{"compound": "free-standing (110) slab of monoclinic (P21/c) HfO2 with 7 cation layers", "system": "uncovered surfaces", "method": "r²SCAN+rVV10", "remark": "not checked against measurements", "mean cation–anion bond length in cation layer 1 (numbered from the higher-vacuum-level side) [Å]": 2.039, "mean cation–anion bond length in cation layer 2 (numbered from the higher-vacuum-level side) [Å]": 2.137, "mean cation–anion bond length in cation layer 3 (numbered from the higher-vacuum-level side) [Å]": 2.125, "mean cation–anion bond length in cation layer 4 (numbered from the higher-vacuum-level side) [Å]": 2.125, "mean cation–anion bond length in cation layer 5 (numbered from the higher-vacuum-level side) [Å]": 2.118, "mean cation–anion bond length in cation layer 6 (numbered from the higher-vacuum-level side) [Å]": 2.123}
{"compound": "freestanding (011)-oriented ZrO2 thin film 8 cation layers thick, cut from the ferroelectric orthorhombic Pca2_1 phase", "system": "polar c axis, coverage of 3 HCl per 38 Å² on each face", "method": "r²SCAN+rVV10", "remark": "not checked against measurements; it may have no barrier to the lower form; only metastable", "⟨d_bond⟩ in cation layer 1 from the P+ face [Å]": 2.206, "⟨d_bond⟩ in cation layer 2 from the P+ face [Å]": 2.148, "⟨d_bond⟩ in cation layer 3 from the P+ face [Å]": 2.131, "⟨d_bond⟩ in cation layer 4 from the P+ face [Å]": 2.132, "⟨d_bond⟩ in cation layer 5 from the P+ face [Å]": 2.142, "⟨d_bond⟩ in cation layer 6 from the P+ face [Å]": 2.166}